Q: What does HSE06 give for Gd₂AgPtAl₈Ge₄ [C2/m]?
A: The net magnetization is 0.9 Bohr magnetons per atom.

Task: estimate the optB86b-vdW+U result for Ba6Ni5O15 [R32].
Answer: net magnetization 0.1 Bohr magnetons per atom